At the HSE06 (partly with r2SCAN force constants) + T-matrix and Boltzmann transport level, Na on B's site in cubic BAs (F-43m) (charge -2, Na relaxed off the site, like an interstitial beside a vacancy, no free-carrier scattering) (remark: the same calculation in r2SCAN missed its lab check on dopants that give free carriers; from a small supercell, whose images affect the defect strongly; rough, as a distortion around the defect is nearly unstable) shows a lattice heat conductivity for 1 × 10¹⁷ defects per cubic centimetre at room temperature of 1560 W/m-K, a lattice thermal conductivity κ$_{L}$ (300 K, 1e18 defects/cm³) of 1140 W/m-K, a lattice thermal conductivity at room temperature for a defect concentration of 1 × 10¹⁹ cm⁻³ of 381 W/m-K and a phononic thermal conductivity at room temperature with 1 × 10²⁰ defects per cubic centimeter of 96.9 W/m-K. At the r2SCAN-D4/SMD//B3LYP-D4 level, the aqueous cleavage of the Si-N bond of SiF3-N(SiH3)2 (a cluster model of silicon nitride) by HF2⁻ (1 further explicit water, etchant at 1 mol/L, associative path) (remark: this method missed its lab check; no saddle was found, so a constrained structure stands in for it; in ωB97M-V/SMD it lies below a neighboring minimum, so is no barrier from that side; with so few waters the separated reactants lie too high, so the etchant seems too reactive) shows a Gibbs free energy of the first transition state (Si-F bond formation) relative to the separated reactants at 25 °C of 28.3 kJ/mol. At the r²SCAN level, an O atom (bonded to 2 In and 2 Zn; 2.82 Å from the defect) at an O vacancy holding two H (charge +2; as one H on metal and a hydroxyl; the missing O was bonded to 4 In; nearest metals In at 2.2 Å, In at 2.2 Å, In at 2.5 Å, Zn at 3.0 Å and In at 3.1 Å) in amorphous mixed oxide of indium, gallium and zinc in the atomic proportions 2:1:3 (remark: such values missed their lab check; a learned potential made the glass; includes a lasting rearrangement of the glass) shows a C_Q(¹⁷O) of 2.72 MHz and an asymmetry parameter η of the electric field gradient tensor of 0.45. At the r2SCAN-D4//ωB97X-D3(BJ) level, the gas-phase dissociative ionization e⁻ + TaCl4(NMe2) → TaCl4 + NMe2⁺ (rearranged) + 2 e⁻ (remark: not checked against measurements) shows a thermochemical threshold at 0 K of 9.13 eV. At the HSE level, niobium-site silver in ferroelectric LiNbO$_{3}$ (R3c, rhombohedral) (remark: less sure for a partly filled d or f shell; an unsure finite-size correction; a charge may not be stable; the carriers may be the host's own; the host's gap is unsure) shows an ε(6+/5+) − E$_{v}$ of 0.40 eV and an E$_{c}$ − ε(6+/5+) of 4.73 eV. According to RPBE//rev-vdW-DF2, the reaction Ru(PhEt)(chd)* → Ru(cyclo[CH2CHCHCHCHCH])(PhEt)* + H* on Ru(10-15) precovered with 5.9 O per nm² (1.69 nm² cell, PhEt: ethylbenzene, chd: 1,3-cyclohexadiene) (remark: a bond is so stretched that an adsorbate may be little more than its pieces; the layer rearranges into a higher form than its reference, and a lower one may exist; the search may have missed a lower arrangement of the layer; the reactant is unbound in this method, so this means little; the top lies below the separated reactants or products) has an activation energy (E$_{a}$) relative to the adsorbed reactant state of -0.04 eV. According to r²SCAN, interfacial Y in the Cu(111)/Al$_{2}$O$_{3}$(0001) coincidence interface (alpha polymorph of Al$_{2}$O$_{3}$, Al-terminated) (substituting on the most open Cu site, one solute atom per 0.72 nm², matched at 13:4 surface cells, rotated by 13.9°, Al2O3 strained by -4.2% and -4.2%) (remark: not checked against measurements; an idealized interface, with no sites tried inside the Al2O3; the cell's two interfaces act on each other across the thin layer; a lower, rearranged form isn't counted; the solute relaxes over 1 Å off that site) has a segregation energy relative to a substitutional site in bulk Cu (negative = favorable segregation) of -3.45 eV. According to HSE, oxygen-site fluorine complexed with hafnium-site titanium in ferroelectric orthorhombic HfO$_{2}$ (charge -1, spin 1, on the O site with 3 Hf at a mean 2.10 Å, about C1 symmetry) (remark: the electron may be partly the host's own) has a total spin population on the F atoms of 0.04 electrons, a total spin population on the Hf atoms of 0.07 electrons, a total spin population on the O atoms of 0.22 electrons and a total spin population on the Ti atoms of 1.68 electrons. According to r2SCAN+rVV10//rev-vdW-DF2, CH3CH2I adsorbed on Mo(110) precovered with 2.3 acac per nm² (1.75 nm² cell, acac: acetylacetonate) (remark: the same calculation in rev-vdW-DF2 missed its lab check on clean surfaces; the layer has a lower arrangement that the search missed) has an E$_{ads}$ (negative if bound) of -1.11 eV. At the DD-r2SCAN + one-dimensional multiphonon theory with HSE06 coupling level, oxygen-site arsenic in m-ZrO$_{2}$ (on the O site with 3 Zr neighbours at a mean 2.09 Å, net spin 0 μB at charge +5 and 1 μB at charge +4, in a metastable form at charge +4) (remark: it has rearranged away from the named sites; one charge is never the lowest (negative U); from an extrapolated curve; other routes probably dominate; depends on where the coupling is taken; such values missed their lab check badly, and real capture can be far faster) shows an electron capture cross section by direct multiphonon emission at room temperature for the defect in charge state +5 of 1.6e-20 cm². At the rev-vdW-DF2 level, SiH$_{2}$CH$_{3}$* on TiSi$_{2}$(131) (C54 phase, Si/Ti termination, cell with a < b < c) shows a shortest bond from adsorbate Si to surface Si of 2.49 Å, a d(Si_ads–Ti_surf), shortest of 2.77 Å, a d(H_ads–Ti_surf), shortest of 1.90 Å, a d_C–H of the adsorbed species of 1.10 Å, a d_C–Si of the adsorbed species of 1.90 Å and a longest intra-adsorbate Si-H bond length of 1.69 Å. According to GGA-PBEsol, the band of the antisymmetric Al-N stretch of N bonded to three Al and Hf (the 3rd highest in wavenumber of 3 such; one mode per cell) at the reacting site after the step Hf(NMe2)4 → Hf(NMe2)3* + NMe2* on AlN(10-10) (bare) (0.9 nm² cell) (remark: not checked against measurements; the product may have lower forms) has an IR band intensity per simulation cell (electric field along the surface normal) of 0.6 km/mol. According to LAK ΔSCF on r2SCAN geometries, an O atom (neighbours Zn at 1.87 Å (which has 4 O), Zn at 1.89 Å (4 O), In at 2.02 Å (6 O); 2.35 Å from the defect) at an O vacancy holding two H (charge 0; as two H on metals; the missing O was bonded to 2 In and 2 Zn; nearest metals Zn at 2.1 Å, Zn at 2.1 Å, In at 2.2 Å, In at 2.8 Å and Zn at 3.2 Å) in amorphous indium zinc oxide with an atomic In:Zn ratio of 1:5 (remark: not checked against measurements; a learned potential made the glass) has an O 1s binding energy relative to the average for oxygen in the defect-free film of -0.83 eV. At the harmonic transition-state theory on optB88-vdW//rev-vdW-DF2 level, the reaction RhH(PF$_{3}$)$_{2}$* + H* → Rh(PF$_{3}$)$_{2}$* + H$_{2}$* on the Al/Rh-terminated RhAl(110) surface (remark: the same calculation in rev-vdW-DF2 missed its lab check on barriers; only an estimate, as no saddle converged) shows a 200 °C forward rate constant per site at unit coverages, log10(k/s⁻¹) of 9.5, a 300 °C forward rate constant per site at unit coverages, log10(k/s⁻¹) of 10.2, a 400 °C forward rate constant per site at unit coverages, log10(k/s⁻¹) of 10.7 and a common logarithm of the rate constant of the back reaction in s⁻¹ per site, at 300 °C and unit coverages of 11.8. According to rev-vdW-DF2, cyclo[CCHCHCHCH](ads) on Rh(100) has a d(C_ads–Rh_surf), shortest of 1.94 Å, a longest C–C bond in the adsorbed species of 1.47 Å and a longest intra-adsorbate C-H bond length of 1.10 Å. At the G0W0@ωB97X-D3(BJ)//ωB97X-D3(BJ) level, gaseous AlCl3(NCMe) (name: (acetonitrile)trichloroaluminium) (remark: not checked against measurements) shows a binding energy of occupied level 2, counted from the highest, with levels of like energy grouped of 11.2 eV, a binding energy of occupied level 3, counted from the highest, with levels of like energy grouped of 11.6 eV, a binding energy of occupied level 4, counted from the highest, with levels of like energy grouped of 12.8 eV, a binding energy of occupied level 5, counted from the highest, with levels of like energy grouped of 14.1 eV, a binding energy of occupied level 6, counted from the highest, with levels of like energy grouped of 15.0 eV and a binding energy of occupied level 7, counted from the highest, with levels of like energy grouped of 17.9 eV.